{"formula": "BaCd₂Sb₂", "sg": "P-3m1", "xc": "AM05", "formation energy per atom [eV/atom]": -0.5}
{"formula": "LT-TiPtGe", "case": "at 3 GPa", "xc": "hybrid DFT (HSE06)", "calculated VBM–CBM gap [eV]": 1.7}